First-principles data

Ta6CrGa (space group Pm-3) was studied in v2-sregTM, where its density of states within about 0.4 eV of the Fermi level equals 0.747 states/eV per atom, its spin polarisation near the Fermi level equals -15.31 % and its largest spin moment on one atom equals 1.747 μB.
Within HSEsol, AgSn4Sb5 (space group I4/mmm) is found to have a density of states within about 0.4 eV of the Fermi level of 0.401 states/eV per atom.
Within DFT-HSE06, the (001) surface of CrAl12 (space group Im-3) (3.7 Å film) is found to have a work function of 3.94 eV.
Within DFT-r2SCAN, ordered MoReS2.5Te1.5 (space group Pm) is found to have a density of states within about 0.4 eV of the Fermi level of 0.398 states/eV per atom.